Computed values

| Compound | Symmetry | Functional | Bulk modulus B_0 [GPa] |
|---|---|---|---|
| VCrGeC | P-3m1 | DFT (PBEsol) | 210 |